Computed values

Compound & Space group & System & Theory & Result \\
\hline
La$_3$CSb & P6$_3$/mmc & - & DFT (r2SCAN) & shear modulus G 25 GPa; Young's modulus E 62 GPa \\
CuHg$_2$AlSe$_4$ (copper mercury aluminum selenide) & I$\bar{4}$ & neutral v$_{\mathrm{Hg}}$ center & r²SCAN+rVV10 with the RPA's correction & RPA-corrected E$_f$(V_Hg) 1.30 eV \\
Pu$_2$Al$_3$Ge$_3$ (plutonium aluminum germanide) & Pmmm & - & r²SCAN+rVV10 & shear modulus G 65 GPa; Young's modulus E 156 GPa \\
BiGaS$_3$ (bismuth gallium sulfide) & Ama2 & - & hybrid DFT (HSE06) & theoretical direct gap E$_g$^dir 2.51 eV \\